Al<sub>2</sub>FeAc<sub>3</sub>O<sub>9</sub> in #12; r²SCAN+U; net magnetic moment 0.00 μB per atom
GaTi6VO16 in Pm; r²SCAN+rVV10; net magnetic moment 0.00 μB per atom
double perovskite WCaSr<sub>2</sub>O<sub>6</sub> in #14; r²SCAN+rVV10; net magnetic moment 0.00 μB per atom
Nb<sub>5</sub>Ge<sub>3</sub>B in #193; r2SCAN meta-GGA; net magnetic moment 0.00 μB per atom
Zn4GaAl5Se12 in P1; r2SCAN meta-GGA; net magnetic moment 0.00 μB per atom
MgBAsO<sub>5</sub> in #14; r2SCAN meta-GGA; net magnetic moment 0.00 μB per atom
RbK2Li9Nb12O24 in P-31m; r2SCAN meta-GGA; net magnetic moment 0.00 μB per atom
TcSn<sub>30</sub>KSe<sub>32</sub> in #1; r²SCAN+rVV10; net magnetic moment 0.00 μB per atom
BiLiTeSe in #160; r²SCAN+rVV10; net magnetic moment 0.00 μB per atom
Nb<sub>25</sub>Rb<sub>2</sub>Sb<sub>6</sub>Te<sub>4</sub>I<sub>2</sub> in #115; r²SCAN+rVV10; net magnetic moment 0.00 μB per atom
Ga<sub>4</sub>Re<sub>24</sub>Ta in #217; r2SCAN meta-GGA; net magnetic moment 0.00 μB per atom
Ca3TeSeS in P63mc, no. 186; r²SCAN+rVV10; net magnetic moment 0.00 μB per atom